| Crystal | Space group | Theory | Result |
|---|---|---|---|
| Pr$_{2}$OSe$_{2}$ | P2$_{1}$/c | r²SCAN | mean Bader basin volume V$_{Bader}$ of Pr 19.6 Å^3; mean Bader basin volume V$_{Bader}$ of O 14.5 Å^3; mean Bader basin volume V$_{Bader}$ of Se 33.4 Å^3 |
| InI | Cmcm | r2SCAN+rVV10 | mean Bader basin volume V$_{Bader}$ of In 28.0 Å^3; mean Bader basin volume V$_{Bader}$ of I 44.0 Å^3 |
| In$_{3}$ZrF$_{7}$ (indium zirconium fluoride) | P1 | r2SCAN+rVV10 | mean Bader basin volume V$_{Bader}$ of In 26.2 Å^3; mean Bader basin volume V$_{Bader}$ of Zr 9.8 Å^3; mean Bader basin volume V$_{Bader}$ of F 14.9 Å^3 |
| C18H10S2 | P21/c | r2SCAN+rVV10 | mean Bader basin volume V$_{Bader}$ of C 10.6 Å^3; mean Bader basin volume V$_{Bader}$ of H 6.6 Å^3; mean Bader basin volume V$_{Bader}$ of S 24.9 Å^3 |
| Rb$_{7}$Cu$_{3}$O$_{8}$ (rubidium copper oxide) | P1 | r²SCAN | mean Bader basin volume V$_{Bader}$ of Rb 25.5 Å^3; mean Bader basin volume V$_{Bader}$ of Cu 13.1 Å^3; mean Bader basin volume V$_{Bader}$ of O 16.3 Å^3 |
| ZnAlSn intermetallic | P4/nmm | r²SCAN | mean Bader basin volume V$_{Bader}$ of Zn 18.7 Å^3; mean Bader basin volume V$_{Bader}$ of Al 14.2 Å^3; mean Bader basin volume V$_{Bader}$ of Sn 25.4 Å^3 |
| K$_{2}$BiSbS$_{4}$ | P2/m | r2SCAN+rVV10 | mean Bader basin volume V$_{Bader}$ of K 20.8 Å^3; mean Bader basin volume V$_{Bader}$ of Bi 22.0 Å^3; mean Bader basin volume V$_{Bader}$ of Sb 20.7 Å^3; mean Bader basin volume V$_{Bader}$ of S 31.4 Å^3 |
| Sc2Ir4GaAl | P4/mmm | r²SCAN | mean Bader basin volume V$_{Bader}$ of Sc 8.7 Å^3; mean Bader basin volume V$_{Bader}$ of Ir 21.4 Å^3; mean Bader basin volume V$_{Bader}$ of Ga 11.2 Å^3; mean Bader basin volume V$_{Bader}$ of Al 5.2 Å^3 |
| CaAl$_{2}$Cl$_{8}$ (calcium aluminum chloride) | I4$_{1}$/acd | r2SCAN+rVV10 | mean Bader basin volume V$_{Bader}$ of Ca 13.6 Å^3; mean Bader basin volume V$_{Bader}$ of Al 4.5 Å^3; mean Bader basin volume V$_{Bader}$ of Cl 34.5 Å^3 |
| Zr$_{3}$Zn$_{2}$In intermetallic | P4/mmm | r²SCAN | mean Bader basin volume V$_{Bader}$ of Zr 17.4 Å^3; mean Bader basin volume V$_{Bader}$ of Zn 20.0 Å^3; mean Bader basin volume V$_{Bader}$ of In 25.2 Å^3 |
| YCoFeO$_{5}$ (yttrium cobalt iron oxide) | P2$_{1}$/c | r2SCAN+U | mean Bader basin volume V$_{Bader}$ of Y 12.0 Å^3; mean Bader basin volume V$_{Bader}$ of Co 6.7 Å^3; mean Bader basin volume V$_{Bader}$ of Fe 8.5 Å^3; mean Bader basin volume V$_{Bader}$ of O 12.0 Å^3 |
| LaAuGaAl$_{2}$ intermetallic | Imm2 | r²SCAN | mean Bader basin volume V$_{Bader}$ of La 22.8 Å^3; mean Bader basin volume V$_{Bader}$ of Au 31.6 Å^3; mean Bader basin volume V$_{Bader}$ of Ga 20.4 Å^3; mean Bader basin volume V$_{Bader}$ of Al 14.4 Å^3 |
| Bi2Pd3RhO8 | P-1 | r²SCAN | mean Bader basin volume V$_{Bader}$ of Bi 18.0 Å^3; mean Bader basin volume V$_{Bader}$ of Pd 14.3 Å^3; mean Bader basin volume V$_{Bader}$ of Rh 11.3 Å^3; mean Bader basin volume V$_{Bader}$ of O 10.9 Å^3 |
| VAl$_{28}$ intermetallic | I$\bar{4}$3m | r²SCAN | mean Bader basin volume V$_{Bader}$ of V 14.2 Å^3; mean Bader basin volume V$_{Bader}$ of Al 16.3 Å^3 |
| MgRh$_{2}$P (magnesium rhodium phosphide) | Cmcm | r²SCAN | mean Bader basin volume V$_{Bader}$ of Mg 5.4 Å^3; mean Bader basin volume V$_{Bader}$ of Rh 18.9 Å^3; mean Bader basin volume V$_{Bader}$ of P 13.6 Å^3 |
| CaAuGe (calcium gold germanide) | Imm2 | r²SCAN | mean Bader basin volume V$_{Bader}$ of Ca 13.4 Å^3; mean Bader basin volume V$_{Bader}$ of Au 27.5 Å^3; mean Bader basin volume V$_{Bader}$ of Ge 22.0 Å^3 |
| Na8SnSb4 | Fd-3m | r2SCAN+rVV10 | mean Bader basin volume V$_{Bader}$ of Na 11.6 Å^3; mean Bader basin volume V$_{Bader}$ of Sn 27.3 Å^3; mean Bader basin volume V$_{Bader}$ of Sb 66.2 Å^3 |
| Rb$_{2}$Rh$_{3}$S$_{4}$ (rubidium rhodium sulfide) | Fmmm | r²SCAN | mean Bader basin volume V$_{Bader}$ of Rb 27.4 Å^3; mean Bader basin volume V$_{Bader}$ of Rh 18.7 Å^3; mean Bader basin volume V$_{Bader}$ of S 26.4 Å^3 |
| Ba$_{5}$Ca$_{2}$Ta$_{3}$O$_{15}$ (barium calcium tantalum oxide) | I4/m | r²SCAN | mean Bader basin volume V$_{Bader}$ of Ba 23.0 Å^3; mean Bader basin volume V$_{Bader}$ of Ca 10.8 Å^3; mean Bader basin volume V$_{Bader}$ of Ta 9.0 Å^3; mean Bader basin volume V$_{Bader}$ of O 14.1 Å^3 |
| PdPt12Zn3 | P4/mmm | r²SCAN | mean Bader basin volume V$_{Bader}$ of Pd 13.5 Å^3; mean Bader basin volume V$_{Bader}$ of Pt 16.3 Å^3; mean Bader basin volume V$_{Bader}$ of Zn 9.7 Å^3 |
| Ta$_{6}$V$_{7}$ intermetallic | R$\bar{3}$m | r²SCAN | mean Bader basin volume V$_{Bader}$ of Ta 18.3 Å^3; mean Bader basin volume V$_{Bader}$ of V 13.2 Å^3 |
| Ni$_{6}$Ga$_{2}$N (nickel gallium nitride) | P4/mmm | r²SCAN | mean Bader basin volume V$_{Bader}$ of Ni 10.9 Å^3; mean Bader basin volume V$_{Bader}$ of Ga 12.2 Å^3; mean Bader basin volume V$_{Bader}$ of N 7.3 Å^3 |
| Ra$_{3}$SrTe$_{4}$ (radium strontium telluride) | Cmmm | r2SCAN+rVV10 | mean Bader basin volume V$_{Bader}$ of Ra 34.2 Å^3; mean Bader basin volume V$_{Bader}$ of Sr 22.3 Å^3; mean Bader basin volume V$_{Bader}$ of Te 57.7 Å^3 |
| EuCu2Ga3 | P6/mmm | r²SCAN | mean Bader basin volume V$_{Bader}$ of Eu 19.3 Å^3; mean Bader basin volume V$_{Bader}$ of Cu 14.7 Å^3; mean Bader basin volume V$_{Bader}$ of Ga 17.6 Å^3 |